Calculated properties

* monoclinic BrClH4La2 (space group P2/m): vdW-DF-cx (remark: doubtful: it includes the strain energy of another functional's geometry) energy of mixing from LaH2Br and LaH2Cl in the R-3m structure 0.843 meV/atom